Simulation summary

formula; space group; system; method; remark; result
D019 MoCo3; -; Rh replacing Mo (Rh_Mo), substituted fraction x = 1/6; BEEF-vdW; -; "electronic DOS in a window of about ±0.4 eV centered on the Fermi energy 1.015 states/eV per atom; spin polarization near EF -2.50 %; net magnetic moment of the simulation cell (spin only) 10.37 Bohr magnetons; largest single-site spin moment (m_max) 0.756 Bohr magnetons"
Ag1 Al1 Pd1 Pt1; P4mm; neutral Pd antisite on the Ag site (Pd_Ag), supercell of 32 atoms; HSE06 hybrid DFT; -; electronic DOS in a window of about ±0.4 eV centered on the Fermi energy 0.228 states/eV per atom
Ba2 O9 Ti5; P4/mmm; neutral vacant O site (Va_O) (site 3 of 4), supercell of 32 atoms; r2SCAN+D3(BJ)-ATM; -; electronic DOS in a window of about ±0.4 eV centered on the Fermi energy 0.356 states/eV per atom
Ag4 Cd3 Sc8 Zn1; Fmm2; -; DFT (PBEsol); -; volume 20 Å^3/atom
Ge1 Ir1 P1; Pmn2_1; -; HSE06 hybrid DFT; -; "calculated largest energy gap near the Fermi level 0.496 eV; calculated E_gap (HOMO-LUMO) 0.496 eV"
N3 Sc1 W1; P2_1/m; (0 1 0) face, d_slab = 6.9 Å; TM; -; electron affinity 3.0 eV
fergusonite LaNbO4; C2/c; Ag substituting for Nb, 1 in 4; SCAN+rVV10; doubtful: it includes the strain energy of another functional's geometry; substitution energy 13.3 eV
In1 Sc1 Zr4; Cmmm; -; PET-OMat-S (machine-learned potential); without LO-TO splitting; highest Γ-point phonon frequency 194 cm^-1